{"formula": "tetragonal Na2ZnSnO4 (sodium zinc tin oxide)", "sg": "I-42m", "xc": "G0W0 from HSE06", "lowest direct QP gap from one-shot GW starting from HSE06 [eV]": 4.59, "G0W0 offset of the lowest direct gap above the band gap (HSE06 starting point) [eV]": 0.02}
{"formula": "cubic O3Te", "sg": "Fd-3m", "xc": "G0W0 from HSE06", "lowest direct QP gap from one-shot GW starting from HSE06 [eV]": 3.87, "G0W0 offset of the lowest direct gap above the band gap (HSE06 starting point) [eV]": 0.37}
{"formula": "triclinic K8O9Pb2", "sg": "P1", "xc": "G0W0 from HSE06", "lowest direct QP gap from one-shot GW starting from HSE06 [eV]": 4.33, "G0W0 offset of the lowest direct gap above the band gap (HSE06 starting point) [eV]": 0.05}
{"formula": "TlCd5O(OH)6F5", "sg": "P1", "xc": "G0W0 from HSE06", "lowest direct QP gap from one-shot GW starting from HSE06 [eV]": 4.27, "G0W0 offset of the lowest direct gap above the band gap (HSE06 starting point) [eV]": 0.21}
{"formula": "monoclinic As7O20Te", "sg": "C2", "case": "start: HSE06", "xc": "G0W0 from HSE06", "lowest direct QP gap from one-shot GW starting from HSE06 [eV]": 2.55, "G0W0 offset of the lowest direct gap above the band gap (HSE06 starting point) [eV]": 0.32}
{"formula": "triclinic Br2CdCl3", "sg": "P1", "case": "start: HSE06", "xc": "G0W0 from HSE06", "lowest direct QP gap from one-shot GW starting from HSE06 [eV]": 3.89, "G0W0 offset of the lowest direct gap above the band gap (HSE06 starting point) [eV]": 0.01}
{"formula": "tetragonal CdF4K4S", "sg": "I4/mmm", "xc": "G0W0 from HSE06", "lowest direct QP gap from one-shot GW starting from HSE06 [eV]": 3.46, "G0W0 offset of the lowest direct gap above the band gap (HSE06 starting point) [eV]": 1.57}